Simulation summary

formula  symmetry  theory  remark  result
orthorhombic Tc$_{2}$LuGeC  Cmcm  r2SCAN meta-GGA  -  formation energy -0.43 eV/atom
monoclinic Al$_{5}$Ni$_{3}$Ta$_{3}$Hf  Cm  r2SCAN meta-GGA  -  shear modulus 116 GPa; Young's modulus 287 GPa
Pd$_{5}$B$_{2}$(201) [C2/c] contact to SnO$_{2}$(101) [P4$_{2}$/mnm], lattice match 4  -  r2SCAN+rVV10 with HSE06 band edges  this method failed a lab check: a barrier's change between two metals on one substrate  electron barrier -0.101 eV; hole barrier 2.95 eV
Pnma SrZrO3(010) on I-42d CdGeAs2(100)  -  r2SCAN+rVV10 with HSE06 band edges  -  valence offset (film less substrate) -2.78 eV; conduction offset (film less substrate) 2.07 eV
rhombohedral TaSrN$_{2}$  R-3m  r2SCAN meta-GGA  -  volume 13.2 Å³/atom
In0.4375Ga0.5625As/In0.25Al0.75As0.875Sb0.125 on In0.375Ga0.625As(001)  -  HSE06 + SOC  -  electron barrier from the first layer into the second 0.782 eV; hole barrier from the first layer into the second 0.236 eV; calculated first layer's gap 0.723 eV; calculated second layer's gap 1.74 eV
interface of In$_{0.25}$Ga$_{0.75}$As$_{0.3125}$Sb$_{0.6875}$ with AlSb, (001) orientation, at the in-plane lattice constant of InAs  -  HSE06 + SOC  -  electron barrier from the first layer into the second 0.771 eV; hole barrier from the first layer into the second 0.312 eV; calculated first layer's gap 0.336 eV; calculated second layer's gap 1.42 eV
Pm-3m LuMg(100) on Fm-3m CaSe(100)  -  r2SCAN+rVV10 with HSE06 band edges  this method failed a lab check: a barrier's change between two metals on one substrate  electron barrier 0.106 eV; hole barrier 2.74 eV